Computed values

Sr2SCl2 (space group P-3m1), on the lattice of Ca2SCl2 by optB88-vdW => computed energy band gap 3.69 eV